[ωB97X-D3(BJ)] gaseous AsH2(SMe), name: (methanethiolato)arsine: Hirshfeld atomic charge of As = 0.11 e, Hirshfeld charge per terminal H on the central As atom = -0.02 e, Hirshfeld charge on the methanethiolato ligand = -0.08 e
[ωB97X-D3(BJ)] gaseous AsH2(vinyl)⁺, doublet, cation of: vinylarsine: Hirshfeld atomic charge of As = 0.54 e, Hirshfeld charge per terminal H on the central As atom = 0.09 e, Hirshfeld (stockholder) charge on the ethenyl ligand = 0.28 e, As Hirshfeld spin population = 0.65, Hirshfeld spin population per terminal H on the central As = 0.04, Hirshfeld ρ_spin(vinyl) = 0.26
[ωB97X-D3(BJ)] gaseous AsHF, name: fluorohydridoarsenic: Hirshfeld atomic charge of As = 0.24 e, Hirshfeld atomic charge of H = -0.03 e, Hirshfeld atomic charge of F = -0.21 e, As Hirshfeld spin population = 0.90, H Hirshfeld spin population = 0.03, F Hirshfeld spin population = 0.08
[ωB97X-D3(BJ)] gaseous AsH2Me, name: methylarsine: Hirshfeld atomic charge of As = 0.09 e, Hirshfeld charge per terminal H on the central As atom = -0.02 e, Hirshfeld charge of the methyl ligand = -0.05 e
[ωB97X-D3(BJ)] gaseous As(SiH3)3⁺, doublet, cation of: tris(silyl)arsine: Hirshfeld atomic charge of As = 0.16 e, Hirshfeld charge on each silyl ligand = 0.28 e, As Hirshfeld spin population = 0.77, Hirshfeld spin population on each silyl ligand = 0.08
[ωB97X-D3(BJ)] gaseous AsH2, name: arsenic dihydride: Hirshfeld atomic charge of As = 0.05 e, Hirshfeld atomic charge of each H = -0.02 e, As Hirshfeld spin population = 0.95, Hirshfeld atomic spin population of each H = 0.03
[ωB97X-D3(BJ)] gaseous AsI⁺, doublet, cation of: arsenic monoiodide: Hirshfeld atomic charge of As = 0.59 e, Hirshfeld atomic charge of I = 0.41 e, As Hirshfeld spin population = 0.84, I Hirshfeld spin population = 0.16
[ωB97X-D3(BJ)] gaseous AsMe2(NHMe), name: dimethyl(methylamino)arsine: Hirshfeld atomic charge of As = 0.21 e, q_Hirshfeld per Me ligand = -0.06 e, Hirshfeld charge on the methylamido ligand = -0.11 e
[ωB97X-D3(BJ)] gaseous As(vinyl), name: vinylarsenic: Hirshfeld atomic charge of As = 0.08 e, Hirshfeld (stockholder) charge on the ethenyl ligand = -0.08 e, As Hirshfeld spin population = 1.73, Hirshfeld ρ_spin(vinyl) = 0.27
[ωB97X-D3(BJ)] gaseous AsHBr, name: bromohydridoarsenic: Hirshfeld atomic charge of As = 0.14 e, Hirshfeld atomic charge of H = -0.02 e, Hirshfeld atomic charge of Br = -0.12 e, As Hirshfeld spin population = 0.86, H Hirshfeld spin population = 0.03, Br Hirshfeld spin population = 0.12
[ωB97X-D3(BJ)] gaseous As(OMe)2⁺, singlet, cation of: dimethoxoarsenic: Hirshfeld atomic charge of As = 0.79 e, minimum Hirshfeld fragment charge q(OMe) of one methoxo ligand = 0.10 e, highest Hirshfeld charge on a methoxy ligand = 0.11 e
[ωB97X-D3(BJ)] gaseous AsH(SiH3)⁻, singlet, anion of: hydrido(silyl)arsenic: Hirshfeld atomic charge of As = -0.58 e, Hirshfeld charge q of the H atom bonded only to the central As = -0.08 e, Hirshfeld charge on SiH3 = -0.34 e
[ωB97X-D3(BJ)] gaseous AsMe2(NHMe)⁺, doublet, cation of: dimethyl(methylamino)arsine: Hirshfeld atomic charge of As = 0.49 e, q_Hirshfeld per Me ligand = 0.13 e, Hirshfeld charge on the methylamido ligand = 0.24 e, As Hirshfeld spin population = 0.46, Hirshfeld spin population on each methyl ligand = 0.09, Hirshfeld spin population on the methylamido ligand = 0.37